crystal  symmetry  case  theory  electronic density of states near the Fermi level (within about 0.2 eV) [states/eV per atom]
N2 Y3  R-3m  (11-20) surface plane, 5.2 Å film  GAM  0.879